{"compound": "tetragonal LaPdGa3Ge", "space_group": "I4mm", "method": "r2SCAN", "shortest Pd–Ge bond length [Å]": 2.43, "shortest Pd–Ga bond length [Å]": 2.48, "shortest Ga–Ge bond length [Å]": 2.72, "shortest La–Ga bond length [Å]": 3.15, "shortest La–Ge bond length [Å]": 3.17}
{"compound": "trigonal SrMgPd2Zn2", "space_group": "P-3m1", "method": "r2SCAN", "shortest Pd–Zn bond length [Å]": 2.54, "shortest Mg–Pd bond length [Å]": 2.84, "shortest Sr–Zn bond length [Å]": 3.40}
{"compound": "triclinic C16H18N2", "space_group": "P-1", "method": "r2SCAN+rVV10", "shortest C–H bond length [Å]": 1.08, "NN N–N separation [Å]": 1.26, "NN C–C separation [Å]": 1.38}
{"compound": "orthorhombic TaCoAu", "space_group": "Cmcm", "method": "r2SCAN", "NN Co–Co separation [Å]": 2.33, "shortest Co–Au bond length [Å]": 2.54, "shortest Ta–Co bond length [Å]": 2.60}
{"compound": "Ni2Pd3Cu", "space_group": "P4/mmm", "method": "r2SCAN", "shortest Ni–Pd bond length [Å]": 2.59, "shortest Pd–Cu bond length [Å]": 2.63}
{"compound": "Ca2MgZn3", "space_group": "R-3m", "method": "r2SCAN", "shortest Mg–Zn bond length [Å]": 2.82, "shortest Ca–Zn bond length [Å]": 3.32}
{"compound": "orthorhombic TiVMo3", "space_group": "Cmcm", "method": "r2SCAN", "shortest V–Mo bond length [Å]": 2.62, "NN Mo–Mo separation [Å]": 2.66, "shortest Ti–Mo bond length [Å]": 2.69}
{"compound": "ScMoC2", "space_group": "P63/mmc", "method": "r2SCAN", "shortest Mo–C bond length [Å]": 2.17, "shortest Sc–C bond length [Å]": 2.29}
{"compound": "CaFe2Br8", "space_group": "C2/m", "method": "r2SCAN+U+rVV10", "shortest Fe–Br bond length [Å]": 2.30, "shortest Ca–Br bond length [Å]": 2.89}
{"compound": "tetragonal Sc5Ni4Au", "space_group": "P4/mmm", "method": "r2SCAN", "shortest Sc–Ni bond length [Å]": 2.73, "shortest Sc–Au bond length [Å]": 2.92}
{"compound": "Na2InSbCl6", "space_group": "R3", "method": "r2SCAN+rVV10", "shortest Sb–Cl bond length [Å]": 2.59, "shortest Na–Cl bond length [Å]": 2.71, "shortest In–Cl bond length [Å]": 3.13}
{"compound": "ScMn2BC", "space_group": "Cmcm", "method": "r2SCAN", "shortest Mn–C bond length [Å]": 1.82, "shortest Mn–B bond length [Å]": 2.14, "shortest Sc–C bond length [Å]": 2.36}
{"compound": "triclinic sodium metaphosphate (NaPO3)", "space_group": "P-1", "method": "r2SCAN", "shortest P–O bond length [Å]": 1.48, "shortest Na–O bond length [Å]": 2.26}
{"compound": "rhombohedral Sc4Co2RuGa", "space_group": "R-3m", "method": "r2SCAN", "shortest Sc–Ru bond length [Å]": 2.69, "shortest Sc–Co bond length [Å]": 2.74, "shortest Sc–Ga bond length [Å]": 2.83}
{"compound": "InSn5", "space_group": "Cmmm", "method": "r2SCAN", "shortest In–Sn bond length [Å]": 3.24, "NN Sn–Sn separation [Å]": 3.24}
{"compound": "trigonal cesium nonachlorodibismuthate (Cs3Bi2Cl9)", "space_group": "P-3m1", "method": "r2SCAN+rVV10", "shortest Bi–Cl bond length [Å]": 2.58, "shortest Cs–Cl bond length [Å]": 3.73}
{"compound": "La5Sn2Si", "space_group": "Pbam", "method": "r2SCAN", "shortest La–Si bond length [Å]": 2.98, "shortest La–Sn bond length [Å]": 3.35}
{"compound": "triclinic BiZnO3", "space_group": "P-1", "method": "r2SCAN", "shortest Zn–O bond length [Å]": 2.01, "shortest Bi–O bond length [Å]": 2.06}
{"compound": "tetragonal Ba3Ir2Zn7", "space_group": "I4/mmm", "method": "r2SCAN", "shortest Ir–Zn bond length [Å]": 2.39, "shortest Ba–Zn bond length [Å]": 3.43}
{"compound": "tetragonal Fr2MnI5", "space_group": "I4mm", "method": "r2SCAN+U+rVV10", "shortest Mn–I bond length [Å]": 2.74, "shortest Fr–I bond length [Å]": 4.01}
{"compound": "trigonal K2PbSnSb2", "space_group": "P3m1", "method": "r2SCAN+rVV10", "shortest Sn–Sb bond length [Å]": 3.06, "shortest Pb–Sb bond length [Å]": 3.19, "shortest K–Sn bond length [Å]": 3.57, "NN K–K separation [Å]": 3.58}
{"compound": "TaCuGa", "space_group": "I4/mmm", "method": "r2SCAN", "shortest Cu–Ga bond length [Å]": 2.46, "shortest Ta–Ga bond length [Å]": 2.63}
{"compound": "Fe6SiB2", "space_group": "Immm", "method": "r2SCAN", "NN B–B separation [Å]": 1.80, "shortest Fe–B bond length [Å]": 2.10, "shortest Fe–Si bond length [Å]": 2.35}
{"compound": "tetragonal Hf2Ni3Ag", "space_group": "P4mm", "method": "r2SCAN", "shortest Hf–Ni bond length [Å]": 2.57, "NN Ni–Ni separation [Å]": 2.66, "shortest Ni–Ag bond length [Å]": 2.75}